DFT results

GW (G0W0@HSE06) predicts that BaSi4O9 in P-6c2 has a theoretical widest DOS gap near the Fermi level E_F of 7.444 eV and a theoretical energy of the lowest unoccupied state relative to the highest occupied state of 7.444 eV.

r²SCAN gives the (110) surface plane of L21 MnRh2Al (8.4 Å slab) a magnetic moment per atom of 1.21 μB/atom.